Relaxed structures from a DFT study of the reaction O-H* + (O)2Ta(NMe2)3* → (O)3Ta(NMe2)2* + HNMe2 (later ligand exchange; following O-H* + Ta(NMe2)5 → O-Ta(NMe2)4* + HNMe2 and then O-H* + O-Ta(NMe2)4* → (O)2Ta(NMe2)3* + HNMe2; the grafted Ta is bonded to two O of the surface) on amorphous SiO2 with 4.1 OH per nm²

They can include metastable forms, forms that only their symmetry keeps from distorting, and reference structures, such as a clean host or a free molecule. Many lattices were held, and may come from another functional. Learned potentials proposed many of the starting structures, and made any amorphous part.

A slab (6 C, 28 H, 3 N, 60 O, 29 Si and 1 Ta atoms), relaxed in r2SCAN+rVV10 with the first 34 atoms held:
127
Lattice="12.0481 0 0 -0.1842 12.0409 0 0 0 27.5" pbc="T T F"
H 6.495 8.504 6
H 1.397 2.37 6.221
H 5.891 4.253 6.189
H 11.44 11.547 6.236
O 0.269 11.59 6.618
O 0.771 2.226 6.933
O 8.161 3.645 7.092
H 10.634 4.226 7.212
Si 6.606 3.958 7.436
Si 6.571 8.685 7.449
Si 0.771 0.764 7.654
O 7.192 10.182 7.744
H 2.94 4.14 7.884
Si 9.444 3.98 8.027
O 5.941 2.668 8.148
O 7.549 7.546 8.092
O 5.076 8.57 8.086
O 2.237 0.405 8.21
O 6.488 5.182 8.481
O 9.145 0.083 8.704
O 11.695 0.874 8.784
O 9.067 5.368 8.81
O 3.884 10.753 8.875
O 9.703 2.679 8.951
Si 7.654 6.183 8.968
Si 7.948 10.878 9
Si 3.326 0.06 9.346
Si 10.2 1.178 9.301
Si 4.285 9.267 9.312
O 8.806 9.659 9.647
O 2.968 8.441 9.835
O 6.863 11.426 10.101
O 5.329 9.28 10.562
O 2.308 11.819 10.685
Si 3.021 4.3 9.329
O 3.051 5.896 9.462
O 4.472 1.158 9.658
Si 5.361 2.508 9.657
O 4.38 3.735 10.001
O 1.8 3.619 10.149
O 7.325 6.445 10.528
Si 2.856 7.023 10.571
O 6.549 2.603 10.759
O 10.354 1.098 10.9
O 1.396 6.793 11.239
Si 9.174 9.476 11.224
O 11.719 3.284 11.534
O 10.643 10.047 11.498
O 4.122 7.04 11.601
Si 1.283 3.332 11.66
O 9.012 7.964 11.743
Si 7.094 11.505 11.708
O 9.042 3.183 11.756
Si 10.45 2.366 11.916
Si 4.985 8.397 11.925
O 7.999 0.858 12.024
Si 7.617 2.426 11.962
Si 7.687 7.053 11.978
Si 1.996 0.306 12.128
O 8.117 10.329 12.115
O 1.963 1.945 12.208
O 0.307 11.847 12.346
O 6.413 7.928 12.523
O 1.648 4.602 12.637
Si 1.13 6.156 12.712
O 5.847 11.413 12.738
Si 11.4 10.639 12.796
O 4.03 9.279 12.882
O 8.017 5.918 13.064
H 4.487 3.749 13.224
O 11.667 6.22 13.291
O 0.242 9.397 13.321
O 2.744 11.637 13.253
O 10.736 1.83 13.401
O 7.035 2.773 13.424
O 1.923 7.211 13.683
H 5.414 5.104 13.871
O 10.335 11.269 13.866
C 4.519 4.488 14.034
H 3.648 5.144 13.961
Si 3.378 10.309 13.954
Si 1.143 8.508 14.333
H 7.855 10.232 14.283
Si 5.934 11.383 14.397
Si 10.253 0.728 14.479
Si 8.578 5.714 14.581
O 9.372 4.286 14.734
O 8.717 1.098 14.821
H 3.589 2.047 14.818
Si 7.331 1.968 14.834
Si 11.289 6.554 14.873
O 9.701 6.861 14.882
O 2.289 9.512 14.865
O 7.14 10.437 14.897
O 6.175 0.845 14.984
O 4.541 10.785 14.951
N 4.563 3.833 15.339
H 2.524 3.326 15.443
H 8.838 3.746 15.36
O 0.096 7.852 15.384
C 3.514 2.859 15.553
H 11.174 4.55 15.64
O 7.381 5.75 15.639
O 11.163 0.793 15.818
O 11.737 5.318 15.822
O 7.345 3.06 15.996
H 3.332 7.369 16.062
H 3.024 5.627 16.268
Ta 5.977 4.607 16.408
H 10.908 1.41 16.506
H 3.598 2.431 16.553
H 5.448 8.314 16.601
C 3.53 6.494 16.694
N 4.961 6.27 16.806
C 5.618 7.477 17.292
H 6.695 7.332 17.383
H 3.083 6.702 17.678
H 7.221 2.29 18.048
N 5.896 3.923 18.27
H 5.217 7.768 18.274
C 6.648 2.794 18.82
H 4.562 5.389 19.001
H 5.955 2.075 19.277
C 5.152 4.55 19.36
H 7.331 3.137 19.61
H 4.478 3.816 19.824
H 5.835 4.905 20.145

A slab (6 C, 28 H, 3 N, 60 O, 29 Si and 1 Ta atoms), relaxed in r2SCAN+rVV10 with the first 34 atoms held:
127
Lattice="12.0481 0 0 -0.1842 12.0409 0 0 0 27.5" pbc="T T F"
H 6.495 8.504 6
H 1.397 2.37 6.221
H 5.891 4.253 6.189
H 11.44 11.547 6.236
O 0.269 11.59 6.618
O 0.771 2.226 6.933
O 8.161 3.645 7.092
H 10.634 4.226 7.212
Si 6.606 3.958 7.436
Si 6.571 8.685 7.449
Si 0.771 0.764 7.654
O 7.192 10.182 7.744
H 2.94 4.14 7.884
Si 9.444 3.98 8.027
O 5.941 2.668 8.148
O 7.549 7.546 8.092
O 5.076 8.57 8.086
O 2.237 0.405 8.21
O 6.488 5.182 8.481
O 9.145 0.083 8.704
O 11.695 0.874 8.784
O 9.067 5.368 8.81
O 3.884 10.753 8.875
O 9.703 2.679 8.951
Si 7.654 6.183 8.968
Si 7.948 10.878 9
Si 3.326 0.06 9.346
Si 10.2 1.178 9.301
Si 4.285 9.267 9.312
O 8.806 9.659 9.647
O 2.968 8.441 9.835
O 6.863 11.426 10.101
O 5.329 9.28 10.562
O 2.308 11.819 10.685
Si 3.01 4.295 9.329
O 3.026 5.893 9.447
O 4.473 1.161 9.658
Si 5.362 2.514 9.667
O 4.375 3.741 9.995
O 1.793 3.612 10.159
O 7.313 6.458 10.52
Si 2.861 7.016 10.564
O 6.524 2.614 10.806
O 10.327 1.093 10.906
Si 9.202 9.487 11.214
O 1.411 6.784 11.256
O 10.673 10.047 11.49
O 11.717 3.262 11.562
O 4.145 7.019 11.57
Si 1.287 3.317 11.674
O 9.021 7.974 11.728
Si 7.088 11.479 11.706
O 9.018 3.165 11.795
Si 10.433 2.354 11.932
Si 4.973 8.393 11.914
Si 7.582 2.429 12.025
Si 7.68 7.086 11.953
Si 2.014 0.293 12.14
O 7.925 0.85 12.087
O 8.167 10.352 12.108
O 1.97 1.932 12.217
O 0.325 11.833 12.373
O 6.416 7.962 12.513
O 1.665 4.584 12.652
Si 1.149 6.138 12.723
O 5.833 11.258 12.696
Si 11.407 10.629 12.809
O 3.961 9.231 12.851
O 8.019 5.949 13.036
H 4.813 4.669 13.278
O 11.675 6.183 13.295
O 0.214 9.367 13.344
O 2.766 11.618 13.26
O 10.706 1.823 13.422
O 7.045 2.774 13.516
O 1.915 7.199 13.704
O 10.34 11.264 13.875
Si 3.364 10.266 13.95
H 5.467 6.111 14.094
C 4.769 5.281 14.193
H 7.903 10.163 14.244
H 3.754 5.689 14.267
Si 1.131 8.491 14.354
Si 5.947 11.238 14.352
Si 10.249 0.715 14.506
Si 8.521 5.857 14.567
H 4.101 2.755 14.664
O 9.136 4.355 14.824
O 6.164 0.713 14.868
O 8.717 1.063 14.885
Si 7.294 1.857 14.864
Si 11.284 6.54 14.862
O 9.712 6.926 14.864
O 2.264 9.506 14.877
O 7.179 10.331 14.857
O 4.565 10.653 14.936
N 5.082 4.493 15.368
O 0.093 7.82 15.406
C 4.105 3.426 15.537
H 11.393 4.438 15.493
H 3.092 3.842 15.639
O 7.299 6.093 15.606
O 11.17 0.817 15.837
H 9.151 4.242 15.81
O 11.695 5.293 15.821
O 7.089 2.703 16.211
H 4.321 2.822 16.422
H 10.798 1.277 16.593
Ta 6.672 4.554 16.59
H 4.004 5.87 17.192
H 8.924 2.408 17.611
N 8.502 4.462 17.612
H 10.365 3.464 17.807
H 8.426 6.558 17.889
H 10.051 5.859 18.009
C 9.297 3.333 18.058
N 5.594 4.925 18.201
C 4.29 5.579 18.202
C 8.989 5.688 18.238
H 3.516 4.913 18.609
H 4.317 6.48 18.83
H 9.256 3.221 19.154
H 8.892 5.637 19.333
H 6.938 4.033 19.56
C 5.982 4.556 19.557
H 5.225 3.898 20.004
H 6.067 5.447 20.195

A slab (6 C, 28 H, 3 N, 60 O, 29 Si and 1 Ta atoms), relaxed in r2SCAN+rVV10 with the first 34 atoms held:
127
Lattice="12.0481 0 0 -0.1842 12.0409 0 0 0 27.5" pbc="T T F"
H 6.495 8.504 6
H 1.397 2.37 6.221
H 5.891 4.253 6.189
H 11.44 11.547 6.236
O 0.269 11.59 6.618
O 0.771 2.226 6.933
O 8.161 3.645 7.092
H 10.634 4.226 7.212
Si 6.606 3.958 7.436
Si 6.571 8.685 7.449
Si 0.771 0.764 7.654
O 7.192 10.182 7.744
H 2.94 4.14 7.884
Si 9.444 3.98 8.027
O 5.941 2.668 8.148
O 7.549 7.546 8.092
O 5.076 8.57 8.086
O 2.237 0.405 8.21
O 6.488 5.182 8.481
O 9.145 0.083 8.704
O 11.695 0.874 8.784
O 9.067 5.368 8.81
O 3.884 10.753 8.875
O 9.703 2.679 8.951
Si 7.654 6.183 8.968
Si 7.948 10.878 9
Si 3.326 0.06 9.346
Si 10.2 1.178 9.301
Si 4.285 9.267 9.312
O 8.806 9.659 9.647
O 2.968 8.441 9.835
O 6.863 11.426 10.101
O 5.329 9.28 10.562
O 2.308 11.819 10.685
Si 3.022 4.288 9.33
O 3.025 5.886 9.455
O 4.474 1.162 9.659
Si 5.372 2.51 9.675
O 4.391 3.744 9.996
O 1.812 3.582 10.152
O 7.291 6.458 10.514
Si 2.86 7.016 10.565
O 6.525 2.601 10.831
O 10.345 1.095 10.903
Si 9.198 9.467 11.213
O 1.412 6.78 11.26
O 11.722 3.276 11.541
O 10.679 9.998 11.497
O 4.141 7.026 11.574
Si 1.291 3.302 11.664
O 9.007 7.953 11.713
Si 7.099 11.475 11.709
O 9.026 3.167 11.802
Si 10.446 2.361 11.919
Si 7.65 7.092 11.946
Si 4.963 8.403 11.915
Si 7.6 2.407 12.04
Si 2.006 0.272 12.143
O 7.972 0.836 12.06
O 8.166 10.336 12.107
O 1.941 1.908 12.225
O 0.33 11.772 12.37
O 6.408 7.994 12.508
O 1.691 4.565 12.637
Si 1.164 6.112 12.721
O 5.852 11.297 12.722
Si 11.419 10.568 12.816
O 3.957 9.244 12.853
O 7.927 5.969 13.052
H 4.947 4.864 13.264
O 11.692 6.142 13.29
O 2.754 11.61 13.273
O 10.741 1.823 13.404
O 0.206 9.3 13.37
O 7.098 2.698 13.552
O 1.942 7.159 13.707
O 10.36 11.216 13.88
Si 3.358 10.261 13.965
C 4.85 5.379 14.232
H 5.439 6.293 14.206
H 7.905 10.125 14.266
H 3.795 5.648 14.357
Si 1.142 8.431 14.37
Si 5.964 11.228 14.379
Si 10.343 0.686 14.482
H 4.286 2.809 14.598
Si 8.402 5.982 14.602
O 9.669 7.006 14.742
Si 11.21 6.516 14.823
O 8.816 0.994 14.893
Si 7.411 1.81 14.909
O 2.263 9.473 14.882
O 7.15 10.246 14.853
O 4.558 10.673 14.943
O 6.262 0.676 14.965
O 8.72 4.501 15.143
N 5.279 4.527 15.324
O 0.117 7.708 15.414
C 4.332 3.432 15.504
H 10.529 4.628 15.59
H 3.323 3.83 15.684
O 7.214 6.364 15.664
O 11.345 0.781 15.754
O 11.301 5.207 15.787
H 11.613 1.66 16.032
O 7.261 2.68 16.258
H 4.614 2.791 16.34
Ta 6.932 4.576 16.414
H 9.443 5.549 17.136
H 9.66 3.243 17.617
H 4.825 6.189 17.614
N 8.799 5.151 17.818
N 5.946 4.489 18.141
H 8.052 7.042 18.335
C 9.5 3.99 18.396
C 4.942 5.493 18.448
H 3.967 5.021 18.64
H 10.465 4.282 18.826
C 8.531 6.191 18.823
H 6.754 2.702 18.879
C 6.11 3.521 19.202
H 8.883 3.548 19.179
H 5.214 6.078 19.34
H 9.458 6.527 19.303
H 5.135 3.091 19.475
H 7.858 5.794 19.583
H 6.532 3.965 20.119

A slab (6 C, 28 H, 3 N, 60 O, 29 Si and 1 Ta atoms), relaxed in r2SCAN+rVV10 with the first 34 atoms held:
127
Lattice="12.0481 0 0 -0.1842 12.0409 0 0 0 27.5" pbc="T T F"
H 6.495 8.504 6
H 1.397 2.37 6.221
H 5.891 4.253 6.189
H 11.44 11.547 6.236
O 0.269 11.59 6.618
O 0.771 2.226 6.933
O 8.161 3.645 7.092
H 10.634 4.226 7.212
Si 6.606 3.958 7.436
Si 6.571 8.685 7.449
Si 0.771 0.764 7.654
O 7.192 10.182 7.744
H 2.94 4.14 7.884
Si 9.444 3.98 8.027
O 5.941 2.668 8.148
O 7.549 7.546 8.092
O 5.076 8.57 8.086
O 2.237 0.405 8.21
O 6.488 5.182 8.481
O 9.145 0.083 8.704
O 11.695 0.874 8.784
O 9.067 5.368 8.81
O 3.884 10.753 8.875
O 9.703 2.679 8.951
Si 7.654 6.183 8.968
Si 7.948 10.878 9
Si 3.326 0.06 9.346
Si 10.2 1.178 9.301
Si 4.285 9.267 9.312
O 8.806 9.659 9.647
O 2.968 8.441 9.835
O 6.863 11.426 10.101
O 5.329 9.28 10.562
O 2.308 11.819 10.685
Si 3.021 4.302 9.329
O 3.05 5.897 9.462
O 4.472 1.159 9.657
Si 5.361 2.509 9.657
O 4.38 3.736 10
O 1.8 3.621 10.15
O 7.325 6.445 10.528
Si 2.856 7.023 10.572
O 6.55 2.604 10.756
O 10.353 1.096 10.9
O 1.399 6.793 11.245
Si 9.174 9.477 11.224
O 11.719 3.282 11.53
O 10.643 10.046 11.499
O 4.123 7.041 11.601
Si 1.282 3.333 11.661
O 9.014 7.964 11.742
Si 7.094 11.506 11.708
O 9.043 3.183 11.753
Si 10.451 2.365 11.915
Si 4.986 8.397 11.925
O 7.999 0.859 12.023
Si 7.618 2.427 11.958
Si 7.688 7.053 11.977
Si 1.995 0.306 12.127
O 8.116 10.329 12.115
O 1.963 1.945 12.206
O 0.304 11.85 12.343
O 6.415 7.929 12.524
O 1.642 4.601 12.64
Si 1.129 6.157 12.717
O 5.846 11.416 12.737
Si 11.399 10.642 12.797
O 4.033 9.28 12.885
H 4.498 3.848 13.06
O 8.02 5.917 13.062
O 11.665 6.222 13.296
O 0.244 9.402 13.324
O 2.74 11.635 13.252
O 10.737 1.83 13.401
O 7.034 2.778 13.419
O 1.921 7.213 13.689
H 5.465 5.144 13.761
C 4.551 4.551 13.9
H 3.702 5.238 13.858
O 10.332 11.273 13.864
Si 3.377 10.309 13.955
Si 1.141 8.511 14.337
H 7.851 10.234 14.278
Si 5.933 11.387 14.396
Si 10.248 0.732 14.479
H 3.599 2.079 14.584
Si 8.576 5.715 14.582
O 9.369 4.286 14.737
O 8.713 1.107 14.818
Si 7.327 1.975 14.829
Si 11.286 6.558 14.878
O 9.697 6.863 14.885
O 2.292 9.511 14.869
O 7.144 10.448 14.897
O 4.54 10.793 14.95
O 6.172 0.85 14.983
N 4.577 3.842 15.176
C 3.525 2.864 15.348
H 2.535 3.335 15.258
H 8.845 3.751 15.373
O 0.09 7.859 15.385
H 11.187 4.55 15.649
O 7.373 5.749 15.634
O 11.148 0.799 15.824
O 11.737 5.326 15.831
O 7.327 3.063 15.996
H 3.082 7.052 16.186
H 5.054 8.355 16.201
H 3.605 2.394 16.33
Ta 5.939 4.597 16.327
H 10.839 1.354 16.542
H 3.092 5.355 16.713
N 4.985 6.31 16.707
H 6.604 7.654 16.709
C 3.538 6.336 16.884
C 5.531 7.645 16.891
H 5.988 1.883 17.621
H 3.271 6.659 17.901
H 5.34 8.012 17.911
N 5.668 3.91 18.16
C 5.895 2.507 18.508
H 5.047 2.14 19.101
H 6.806 2.387 19.112
H 5.231 5.731 19.114
C 5.384 4.682 19.361
H 4.484 4.298 19.86
H 6.214 4.608 20.077

A slab (4 C, 21 H, 2 N, 60 O, 29 Si and 1 Ta atoms), relaxed in r2SCAN+rVV10 with the first 34 atoms held:
117
Lattice="12.0481 0 0 -0.1842 12.0409 0 0 0 27.5" pbc="T T F"
H 6.495 8.504 6
H 1.397 2.37 6.221
H 5.891 4.253 6.189
H 11.44 11.547 6.236
O 0.269 11.59 6.618
O 0.771 2.226 6.933
O 8.161 3.645 7.092
H 10.634 4.226 7.212
Si 6.606 3.958 7.436
Si 6.571 8.685 7.449
Si 0.771 0.764 7.654
O 7.192 10.182 7.744
H 2.94 4.14 7.884
Si 9.444 3.98 8.027
O 5.941 2.668 8.148
O 7.549 7.546 8.092
O 5.076 8.57 8.086
O 2.237 0.405 8.21
O 6.488 5.182 8.481
O 9.145 0.083 8.704
O 11.695 0.874 8.784
O 9.067 5.368 8.81
O 3.884 10.753 8.875
O 9.703 2.679 8.951
Si 7.654 6.183 8.968
Si 7.948 10.878 9
Si 3.326 0.06 9.346
Si 10.2 1.178 9.301
Si 4.285 9.267 9.312
O 8.806 9.659 9.647
O 2.968 8.441 9.835
O 6.863 11.426 10.101
O 5.329 9.28 10.562
O 2.308 11.819 10.685
Si 3.012 4.294 9.33
O 3.01 5.89 9.459
O 4.473 1.163 9.66
Si 5.365 2.515 9.671
O 4.383 3.747 9.992
O 1.804 3.589 10.156
O 7.297 6.455 10.514
Si 2.852 7.019 10.573
O 6.523 2.617 10.819
O 10.333 1.091 10.904
Si 9.202 9.479 11.213
O 1.406 6.786 11.274
O 11.722 3.267 11.549
O 10.684 10.012 11.493
O 4.139 7.023 11.576
Si 1.291 3.307 11.671
O 9.01 7.966 11.712
Si 7.095 11.481 11.707
O 9.028 3.169 11.791
Si 10.443 2.356 11.923
Si 7.663 7.089 11.944
Si 4.968 8.396 11.916
Si 7.594 2.43 12.029
Si 2.011 0.28 12.143
O 7.937 0.852 12.081
O 8.175 10.355 12.106
O 1.956 1.917 12.224
O 0.329 11.796 12.373
O 6.41 7.973 12.511
O 1.684 4.573 12.644
Si 1.158 6.123 12.74
O 5.843 11.276 12.707
Si 11.42 10.587 12.812
O 3.965 9.239 12.857
O 7.986 5.961 13.039
O 11.692 6.155 13.328
O 2.761 11.612 13.267
O 10.72 1.821 13.41
O 0.22 9.325 13.361
O 7.098 2.765 13.54
O 1.945 7.174 13.714
O 10.352 11.229 13.872
Si 3.365 10.265 13.962
H 4.073 5.215 14.095
H 7.921 10.164 14.272
Si 1.148 8.454 14.369
Si 5.959 11.239 14.363
Si 10.313 0.69 14.49
Si 8.392 6.068 14.607
O 9.671 7.059 14.753
O 6.223 0.709 14.901
O 8.786 1.031 14.893
Si 7.376 1.834 14.879
Si 11.21 6.554 14.86
O 2.273 9.487 14.885
O 7.168 10.298 14.858
O 4.565 10.676 14.942
H 3.998 2.932 15.044
H 4.852 6.514 15.035
C 4.284 5.588 15.106
O 8.687 4.611 15.266
O 0.12 7.756 15.419
O 7.112 6.428 15.544
H 3.324 5.791 15.593
O 11.294 0.75 15.776
H 10.525 4.724 15.787
N 5.018 4.588 15.881
O 11.325 5.279 15.852
C 4.217 3.369 16.028
O 7.179 2.726 16.204
H 11.301 1.555 16.297
Ta 6.916 4.634 16.348
H 3.262 3.616 16.507
H 4.733 2.621 16.629
H 9.112 5.149 18.006
N 7.021 4.955 18.263
H 5.001 4.852 18.809
C 8.353 5.208 18.795
H 8.413 6.212 19.234
C 5.974 5.046 19.261
H 8.614 4.471 19.566
H 5.954 6.048 19.711
H 6.141 4.317 20.065

A slab (4 C, 21 H, 2 N, 60 O, 29 Si and 1 Ta atoms), relaxed in r2SCAN+rVV10 with the first 34 atoms held:
117
Lattice="12.0481 0 0 -0.1842 12.0409 0 0 0 27.5" pbc="T T F"
H 6.495 8.504 6
H 1.397 2.37 6.221
H 5.891 4.253 6.189
H 11.44 11.547 6.236
O 0.269 11.59 6.618
O 0.771 2.226 6.933
O 8.161 3.645 7.092
H 10.634 4.226 7.212
Si 6.606 3.958 7.436
Si 6.571 8.685 7.449
Si 0.771 0.764 7.654
O 7.192 10.182 7.744
H 2.94 4.14 7.884
Si 9.444 3.98 8.027
O 5.941 2.668 8.148
O 7.549 7.546 8.092
O 5.076 8.57 8.086
O 2.237 0.405 8.21
O 6.488 5.182 8.481
O 9.145 0.083 8.704
O 11.695 0.874 8.784
O 9.067 5.368 8.81
O 3.884 10.753 8.875
O 9.703 2.679 8.951
Si 7.654 6.183 8.968
Si 7.948 10.878 9
Si 3.326 0.06 9.346
Si 10.2 1.178 9.301
Si 4.285 9.267 9.312
O 8.806 9.659 9.647
O 2.968 8.441 9.835
O 6.863 11.426 10.101
O 5.329 9.28 10.562
O 2.308 11.819 10.685
Si 3.01 4.293 9.331
O 3.011 5.889 9.457
O 4.473 1.162 9.661
Si 5.365 2.516 9.671
O 4.38 3.745 9.992
O 1.8 3.59 10.155
O 7.302 6.457 10.516
Si 2.854 7.018 10.571
O 6.527 2.623 10.814
O 10.333 1.09 10.905
Si 9.201 9.482 11.213
O 1.409 6.786 11.274
O 10.682 10.022 11.486
O 11.725 3.26 11.562
O 4.142 7.022 11.574
Si 1.293 3.308 11.673
O 9.011 7.97 11.715
Si 7.093 11.482 11.707
O 9.032 3.165 11.804
Si 10.445 2.347 11.934
Si 7.667 7.089 11.947
Si 4.97 8.395 11.914
Si 7.591 2.433 12.03
Si 2.014 0.284 12.141
O 7.932 0.855 12.075
O 8.177 10.36 12.108
O 1.964 1.92 12.224
O 0.333 11.803 12.375
O 6.411 7.974 12.512
O 1.692 4.574 12.643
Si 1.165 6.121 12.74
O 5.842 11.274 12.708
Si 11.424 10.59 12.803
O 3.961 9.237 12.853
O 7.992 5.966 13.043
O 11.701 6.157 13.328
O 0.232 9.328 13.339
O 2.761 11.617 13.27
O 10.727 1.802 13.417
O 7.08 2.768 13.534
O 1.954 7.176 13.712
O 10.375 11.223 13.889
Si 3.368 10.266 13.956
H 4.08 5.143 14.126
H 7.913 10.166 14.272
Si 1.152 8.456 14.355
Si 5.955 11.245 14.365
Si 10.289 0.688 14.504
Si 8.405 6.064 14.611
O 9.687 7.051 14.756
O 6.198 0.717 14.898
O 8.755 1.016 14.859
Si 7.357 1.838 14.875
H 4.93 6.494 14.923
Si 11.226 6.555 14.863
O 2.265 9.499 14.881
O 7.167 10.311 14.865
O 4.564 10.672 14.941
C 4.332 5.6 15.092
H 3.988 2.952 15.262
O 8.696 4.602 15.258
O 0.121 7.778 15.409
H 3.392 5.883 15.58
O 7.138 6.433 15.558
H 10.672 4.659 15.8
O 11.137 0.859 15.872
N 5.054 4.653 15.936
O 11.397 5.302 15.869
H 11.916 0.318 16.004
O 7.176 2.722 16.203
C 4.231 3.469 16.201
Ta 6.96 4.635 16.372
H 3.291 3.776 16.675
H 4.744 2.763 16.855
H 9.216 4.855 18.018
N 7.118 4.936 18.286
C 8.477 5.03 18.808
H 5.105 5.081 18.85
H 8.665 6.028 19.224
C 6.099 5.165 19.291
H 8.646 4.282 19.593
H 6.202 6.168 19.726
H 6.186 4.432 20.105

A slab (4 C, 21 H, 2 N, 60 O, 29 Si and 1 Ta atoms), relaxed in r2SCAN+rVV10 with the first 34 atoms held:
117
Lattice="12.0481 0 0 -0.1842 12.0409 0 0 0 27.5" pbc="T T F"
H 6.495 8.504 6
H 1.397 2.37 6.221
H 5.891 4.253 6.189
H 11.44 11.547 6.236
O 0.269 11.59 6.618
O 0.771 2.226 6.933
O 8.161 3.645 7.092
H 10.634 4.226 7.212
Si 6.606 3.958 7.436
Si 6.571 8.685 7.449
Si 0.771 0.764 7.654
O 7.192 10.182 7.744
H 2.94 4.14 7.884
Si 9.444 3.98 8.027
O 5.941 2.668 8.148
O 7.549 7.546 8.092
O 5.076 8.57 8.086
O 2.237 0.405 8.21
O 6.488 5.182 8.481
O 9.145 0.083 8.704
O 11.695 0.874 8.784
O 9.067 5.368 8.81
O 3.884 10.753 8.875
O 9.703 2.679 8.951
Si 7.654 6.183 8.968
Si 7.948 10.878 9
Si 3.326 0.06 9.346
Si 10.2 1.178 9.301
Si 4.285 9.267 9.312
O 8.806 9.659 9.647
O 2.968 8.441 9.835
O 6.863 11.426 10.101
O 5.329 9.28 10.562
O 2.308 11.819 10.685
Si 3.012 4.294 9.331
O 3.011 5.89 9.459
O 4.472 1.163 9.659
Si 5.364 2.515 9.668
O 4.383 3.747 9.992
O 1.805 3.589 10.156
O 7.297 6.456 10.513
Si 2.856 7.019 10.573
O 6.528 2.615 10.809
O 10.333 1.092 10.905
Si 9.2 9.48 11.214
O 1.412 6.787 11.279
O 10.678 10.017 11.505
O 11.725 3.267 11.551
O 4.143 7.023 11.576
Si 1.295 3.307 11.672
O 9.01 7.966 11.714
Si 7.093 11.484 11.706
O 9.029 3.172 11.786
Si 10.444 2.358 11.922
Si 7.664 7.087 11.943
Si 4.971 8.396 11.917
Si 7.594 2.434 12.02
Si 2.009 0.279 12.144
O 7.935 0.855 12.086
O 8.169 10.355 12.106
O 1.957 1.916 12.224
O 0.326 11.798 12.378
O 6.414 7.974 12.511
O 1.691 4.571 12.647
Si 1.166 6.12 12.744
O 5.838 11.279 12.703
Si 11.411 10.597 12.825
O 3.968 9.237 12.86
O 7.989 5.952 13.031
O 11.7 6.151 13.328
O 2.758 11.608 13.267
O 10.715 1.829 13.412
O 0.209 9.335 13.38
O 7.084 2.784 13.523
O 1.948 7.174 13.722
O 10.34 11.247 13.879
Si 3.366 10.264 13.962
H 7.898 10.148 14.24
Si 1.146 8.455 14.374
Si 5.957 11.252 14.358
Si 10.296 0.709 14.499
Si 8.4 6.047 14.596
O 9.675 7.043 14.748
H 3.794 3.75 14.757
O 6.217 0.724 14.889
O 8.774 1.078 14.907
Si 7.354 1.865 14.869
Si 11.216 6.546 14.859
O 2.276 9.484 14.888
O 7.177 10.326 14.854
O 4.566 10.683 14.941
O 8.695 4.593 15.263
H 3.913 6.19 15.392
O 0.121 7.751 15.423
O 7.125 6.428 15.538
O 11.271 0.766 15.789
H 4.64 2.576 15.797
C 4.129 3.538 15.781
H 10.54 4.711 15.784
O 11.334 5.274 15.854
O 7.103 2.769 16.178
H 11.257 1.563 16.324
N 5.001 4.594 16.274
H 3.235 3.471 16.414
Ta 6.955 4.674 16.413
C 4.286 5.872 16.374
H 4.934 6.663 16.758
H 3.43 5.759 17.052
H 9.266 5.696 17.802
N 7.314 5.033 18.291
C 8.614 5.573 18.673
H 5.459 4.461 19.083
H 8.499 6.557 19.146
C 6.419 4.851 19.42
H 9.12 4.903 19.38
H 6.25 5.805 19.939
H 6.847 4.143 20.14
